Crystal & Space group & Theory & Calculated energy gap [eV] \\
\hline
Li$_{2}$O$_{11}$Si$_{5}$ & Aem2 & r²SCAN+rVV10 & 6.10 \\
BaMgSb2 & I4/mmm & r²SCAN+rVV10 & 0.00 \\
PtRuSc$_{2}$ & Fm$\bar{3}$m & r2SCAN & 0.00 \\
GeO$_{4}$Ti & Cmcm & HSE06 & 3.11 \\